{"formula": "In-Ga-Zn oxide (amorphous, 2:2:1 metal atomic ratio)", "case": "O atom (bonded to 3 In and 1 Ga; 3.38 Å from the defect) at interstitial H (charge -1; as H on metal; nearest metals Zn at 1.9 Å, In at 1.9 Å, In at 2.1 Å, In at 3.2 Å and In at 3.3 Å)", "xc": "LAK on r2SCAN geometries", "remark": "such values missed their lab check; a learned potential made the glass; usually not the lowest form at this charge", "¹⁷O QCC (C_Q) [MHz]": -1.23}
{"formula": "rutile TiO2", "sg": "P42/mnm", "case": "Ba on Ti's site", "xc": "r2SCAN with HSE06 band edges", "remark": "a further charge may be stable", "most positive thermodynamically stable charge state [e]": 0.00, "lower limit of the stable charge states [e]": -2}
{"formula": "bare Cu(111)", "case": "HfCl4 adsorbed on a full inhibitor layer of butylphosphonic acid (bound by BuPO3H2 → PC4H10O3* + ½ H2; 5.4 per nm²), less one molecule per cell,, 1.48 nm² cell, gas at 10 Pa", "xc": "transition-state theory on optB88-vdW//r2SCAN+rVV10", "remark": "not checked against measurements; the adsorbed precursor has a lower state, perhaps behind a barrier; the reference layer relaxed to a lower form; with estimated vibrations", "log10 θ_eq of the intact molecule at 250 °C, neglecting reactions": -9.5}
{"formula": "gaseous Cu(acac)(C2H4)", "case": "name: (acetylacetonato)(ethylene)copper", "xc": "ωB97M-V//ωB97X-D3(BJ)", "energy change on structural relaxation of the cation after vertical ionization [eV]": -0.34}
{"formula": "short-circuited Ru(0001)/Hf0.5Zr0.5O2(001)/Ru(0001) capacitor with a monoclinic (P21/c) film", "case": "8 cation planes thick, ordered alloy, clamped to the polar phase's lattice, twofold axis a along the polar phase's long axis, hcp Ru strained to fit the film, abrupt single-domain model", "xc": "PBEsol on r2SCAN+rVV10 geometries", "remark": "not checked against measurements; the electrode is strained by up to 5.9%", "out-of-plane electric field strength in the film [MV/cm]": 0.0}
{"formula": "gaseous RuOCl", "case": "name: chlorooxoruthenium", "xc": "B2GP-PLYP-D3(BJ)//ωB97X-D3(BJ)", "remark": "not checked against measurements; a ground state's spin is unsure", "adiabatic ionization energy [eV]": 8.80, "adiabatic electron affinity EA_ad [eV]": 2.37}
{"formula": "slab model of the orthorhombic Pca21 ZrO2 (101) surface (free-standing, 4 cation layers)", "case": "polarization along c, 1 F⁻ adsorbed on the positive surface and 1 O replaced by F on the negative surface per 37 Å² cell", "xc": "r2SCAN+rVV10", "remark": "not checked against measurements", "interlayer spacing between cation layers 1 and 2 (numbered from the positively polarized surface) [angstrom]": 1.610, "interlayer spacing between cation layers 2 and 3 (numbered from the positively polarized surface) [angstrom]": 2.005, "interlayer spacing between cation layers 3 and 4 (numbered from the positively polarized surface) [angstrom]": 1.602}
{"formula": "single Cu adatom on Ga-substituted Co(0001) (Ga in 1/4 of the top layer)", "xc": "RPBE", "remark": "the added element's arrangement is assumed", "distance to the closest Co atom at the energetically most favorable site [angstrom]": 2.45, "vertical adatom height in the most favourable adsorption site, referenced to the clean surface's outermost atom [angstrom]": 1.56, "Bader charge at the lowest-energy site [e]": 0.01, "absolute Hirshfeld spin moment of the adatom at its most stable site [μB]": 0.10}